| Formula | Space group | System | Functional | VBM depth below vacuum [eV] |
|---|---|---|---|---|
| tetragonal KGaTe₂ | I4/mcm | (110) slab | r2SCAN+rVV10 | 3.26 |
| rhombohedral NaNbTe₂ | R3m | (11-20) slab | r2SCAN+rVV10 | 4.24 |
| Zn3N2 | Ia-3 | (111) surface | r²SCAN | 4.09 |
| Ce2Ac2O7 | Fd-3m | (110) surface | r2SCAN+rVV10 | 4.89 |
| Li2SrSiO4 | P3121 | (10-10) surface | r²SCAN | 4.49 |
| triclinic Sc₄Hf₃O₁₂ | P-1 | (111) slab | r²SCAN | 6.76 |
| monoclinic CaNiSi₂O₆ | C2/c | (110) slab | r2SCAN+U | 7.24 |
| NaLaTa2O7 | Imma | (010) surface | r²SCAN | 5.16 |
| MgCrO4 | P3121 | (01-12) surface, no spin | r²SCAN | 8.05 |
| Hf2TiO3N2 | Cmc21 | (110) surface | r²SCAN | 5.86 |
| ilmenite-type magnesium metagermanate | - | (0001) slab | r²SCAN | 5.84 |
| hexagonal zirconium(II) fluoride (ZrF₂) | P6₃/mmc | (0001) slab | r2SCAN+D4 | 4.47 |